{"formula": "Cs2HgO2", "sg": "I4/mmm", "xc": "r2SCAN meta-GGA", "calculated density [g cm⁻³]": 5.83, "energy above the convex hull of competing phases [meV/atom]": -238, "cohesive energy [eV per atom]": 2.66}
{"formula": "BiScO4", "sg": "P2/c", "xc": "r2SCAN meta-GGA", "calculated density [g cm⁻³]": 6.97, "energy above the convex hull of competing phases [meV/atom]": 23, "cohesive energy [eV per atom]": 5.08}
{"formula": "monoclinic LuOI", "sg": "C2/m", "xc": "r2SCAN+D4", "calculated density [g cm⁻³]": 7.07}
{"formula": "monoclinic InGa2Se3", "sg": "C2/m", "xc": "r2SCAN+rVV10", "calculated density [g cm⁻³]": 5.18, "energy above the convex hull of competing phases [meV/atom]": 16, "cohesive energy [eV per atom]": 3.46}
{"formula": "orthorhombic ErSc3O6", "sg": "Ibca", "xc": "r2SCAN meta-GGA", "calculated density [g cm⁻³]": 5.30, "energy above the convex hull of competing phases [meV/atom]": 20}
{"formula": "orthorhombic Na2AgAs", "sg": "Cmcm", "xc": "r2SCAN meta-GGA", "calculated density [g cm⁻³]": 4.19, "energy above the convex hull of competing phases [meV/atom]": -56, "cohesive energy [eV per atom]": 2.45}
{"formula": "tetragonal RaSrBi", "sg": "I4/mmm", "xc": "r2SCAN+rVV10", "calculated density [g cm⁻³]": 6.56, "cohesive energy [eV per atom]": 3.00, "electronic density of states at the Fermi level N(EF) [per eV per atom]": 0.265}
{"formula": "tetragonal AcSnBr", "sg": "P4/nmm", "xc": "r2SCAN+rVV10", "calculated density [g cm⁻³]": 7.46, "energy above the convex hull of competing phases [meV/atom]": 79, "cohesive energy [eV per atom]": 4.37, "electronic density of states at the Fermi level N(EF) [per eV per atom]": 0.17}